PET-MAD-S 1.6 (machine-learned potential) gives ZrTaSi (#139) a c11 of 163.8 GPa, a c12 of 169.1 GPa, a c13 of 72.91 GPa, a c33 of 298.6 GPa and a c44 of 80.62 GPa.

PET-OMAD-S (machine-learned potential) predicts that YPt2Li (I4/mmm) has a GH of 34.98 GPa, a Young's modulus E in the Hill approximation of 95.19 GPa, a c11 of 140.1 GPa, a c12 of 89.35 GPa, a c13 of 102.5 GPa and a c33 of 165.2 GPa.